First-principles data

We ran r2SCAN ΔSCF on r2SCAN+rVV10 geometries on an N atom (bonded to 2 N, and to Zr of the surface) of intact adsorbed benzotriazole on hydroxylated (-111) face of monoclinic-phase ZrO2 bearing 4.5 bridging OH groups per square nanometer (coverage 0.75 per nm²) (remark: its lab check passed, but had no case like this; at best metastable, as a reacted form is lower; a bond of the surface opens) and found that its EB(N 1s) (adsorbate-free surface E_vac = 0, calibrated to one experimental line) is 405.59 eV.
We ran HSE06 on r2SCAN geometries on an O atom (bonded to 2 In and 2 Zn; 3.90 Å from the defect) at interstitial H (charge +1; as a hydroxyl; nearest metals Zn at 2.5 Å, Zn at 2.5 Å, In at 2.6 Å, Zn at 2.9 Å and Zn at 2.9 Å) in amorphous In-Zn-O with In:Zn = 1:1 (remark: such values missed their lab check; a learned potential made the glass) and found that its NQCC C_Q for ¹⁷O is -1.53 MHz.
When the gas-phase dissociative electron attachment e⁻ + LaCp2Br → LaCpBr⁻ + Cp is calculated with B2GP-PLYP-D3(BJ)//ωB97X-D3(BJ) (remark: not checked against measurements), the thermodynamic threshold energy at 0 K is 3.81 eV.
We ran rev-vdW-DF2 with HSE06 band edges on the Pt interstitial (Pt_i) in alpha-arsenic tritelluride (with the pure elements as reservoirs) (remark: a lower state may be missing; not checked against measurements) and found that its defect formation energy E^f for a mid-gap Fermi level is 0.27 eV and its favored charge state for the Fermi level at the gap center is 0.00 e.
We ran r2SCAN+rVV10 on the reaction Al(OH)* + F* + H2O(g) → Al(OH)2* + HF(g) at a top Al atom (originally bonded to 3 F and 3 O) on fluorinated α-Al2O3(0001) with 10.2 F/nm² (in a rebuilt form of the surface, 1.37 nm² cell) (remark: not checked against measurements; the surface has many rebuilt forms, and lower ones may exist) and found that its reaction energy ΔE for taking up the ligand is 0.11 eV.
When an O atom (bonded to 3 Ga; 2.86 Å from the defect) at an O vacancy holding two H (charge 0; as two H on metals; the missing O was bonded to 3 Ga; nearest metals Ga at 1.8 Å, Ga at 2.1 Å, Ga at 2.2 Å, Ga at 3.1 Å and Zn at 3.4 Å) in amorphous Ga-Zn-O with Ga:Zn = 5:1 is calculated with DFT (r2SCAN) (remark: such values missed their lab check; a learned potential made the glass), the NQCC C_Q for ¹⁷O is 5.19 MHz and the asymmetry parameter of the nuclear quadrupole interaction is 0.59.
When the reaction MoH2Cp2* → MoHCp2* + H* on Si-terminated tetragonal MoSi2(112) precovered with 3.6 N(CH3)2 per nm² (1.65 nm² cell) is calculated with harmonic transition-state theory on rev-vdW-DF2 (remark: this method missed its lab check on clean surfaces' barriers; any barrier to entering the layer is left out; may be too fast, as any rise to the separated fragments isn't counted), the decadic logarithm of the reactive sticking coefficient at 300 °C in the absence of blocking by the layer is -7.5.
We ran ωB97M-V/SMD//B3LYP-D4 on the aqueous Si(SiH3)3–Br + F⁻ reaction (Si–Br scission, cluster model of Si after halogen etching) (6 further explicit waters, etchant at 1 mol/L, associative path) (remark: this method missed its lab check; no saddle was found, so a constrained structure stands in for it) and found that its TS1 electronic energy relative to the free reactants (Si-F bond forms) is -33.3 kJ/mol and its second-step (Si–Br bond scission) transition-state electronic energy relative to the reactants at infinite separation is -95.0 kJ/mol.